When HfSnS4 [Cmmm] is calculated with DFT (PBE), the longest Sn–X distance (X = first-shell neighbor) is 2.690 angstrom.